Calculated properties

Task: estimate the RPBE//r2SCAN+rVV10 result for the removal of one surface atom as GeO(g) on Ge(100)-(2×1):Cl (one Cl per dimer atom) with 3.1 O per nm² adsorbed (1.28 nm² cell) (remark: not checked against measurements; a rebuilt layer, which a real surface needn't reach; an upper bound).
Answer: removal energy (at the easiest site found, with any ligands taken from the surface) 1.91 eV